Computed values

free-standing wurtzite (P6_3mc) AlN(0001) slab with 4 cation layers, 2×2 supercell, 3 F⁻ adsorbed on the positive surface and as many H⁺ on the negative surface per 33 Å² cell by r²SCAN+rVV10 (remark: not checked against measurements) → interlayer relaxation between cation layers 1 and 2 relative to the bulk (numbered from the positive polar surface) 0.3 %, interlayer relaxation between cation layers 2 and 3 relative to the bulk (numbered from the positive polar surface) 0.4 %, interlayer relaxation between cation layers 3 and 4 relative to the bulk (numbered from the positive polar surface) 0.5 %
HfO2 (space group Pca21), N on O's site, on the 4a site with 3 Hf + 1 O neighbours at a mean 2.21 Å, with the pure elements as reservoirs by rev-vdW-DF2 with HSE06 band edges (remark: not checked against measurements) → defect formation energy at mid-gap 4.46 eV, stable charge state q at midgap E$_{F}$ -1 e
polar orthorhombic (Pca21) HfO2 with Pr on 12.5% of the cation sites and compensating vacancies on 3.12% of the O sites, stress-free, one quasi-random Hf28Pr4O62 cell by DFT-r2SCAN (remark: not checked against measurements; the polar phase is strongly distorted) → polycrystalline bulk modulus in the Hill approximation 187 GPa, Hill-averaged shear modulus 88 GPa
Cu native-oxide surrogate, Cu$_{2}$O(100) with 5.6 bridging OH per square nanometer, slab cell with a surface area of 1.43 nm² by HSE06-D3(BJ)//r²SCAN+rVV10 → top of the occupied states of the slab on the absolute (vacuum) energy scale -4.89 eV, LUMO energy of the slab relative to the vacuum level -2.50 eV
α-Al$_{2}$O$_{3}$, Co interstitial, total magnetization (μB): 2 for q = +3, 3 for q = +2, metastable minimum for q = +3 by DFT-r2SCAN (remark: a lower electronic state was found; such energies were too low in their lab check) → photon energy of vertical emission on electron capture at charge +3, if radiative 5.18 eV, vertical photoionization energy for hole emission from charge state +3 1.97 eV
gas-phase dissociative electron attachment e⁻ + SiMe3(NHSiMe3) → SiMe2(NHSiMe3) + CH3⁻ by CCSD(T)//ωB97X-D3(BJ) (remark: not checked against measurements) → thermochemical threshold at 0 K 3.88 eV
O(2×2)/Ru(0001) surface with hcp-site O at 1/4 ML coverage, Se atom (bonded to 2 H, and to Ru of the surface) of intact adsorbed H2Se, surface concentration Γ = 0.99 nm⁻² by r²SCAN ΔSCF on r²SCAN+rVV10 geometries (remark: not checked against measurements; at best metastable, as a reacted form is lower) → XPS chemical shift of Se 3d5/2 vs. Se bonded to 2 H in H$_{2}$Se(g) (adsorbate-free surface work function added) -1.25 eV, initial-state contribution to ΔCEBE(Se 3d5/2) w.r.t. Se bonded to 2 H in an isolated H$_{2}$Se molecule, with the work function φ of the adsorbate-free slab added 1.97 eV, core-hole relaxation component of the selenium 3d5/2 binding energy shift relative to Se bonded to 2 H in an isolated H$_{2}$Se molecule, vacuum-aligned by adding the work function of the adsorbate-free slab -3.22 eV
Ni2Ta9S6 (space group P-62m), r2SCAN structure by DFT-HSE06 → G/A (ballistic) across (0001) 0.234 ×10¹⁵ S/m², G/A (ballistic) across (10-10) 0.0662 ×10¹⁵ S/m², G/A (ballistic) across (11-20) 0.0672 ×10¹⁵ S/m², G/A (ballistic) across (10-11) 0.223 ×10¹⁵ S/m²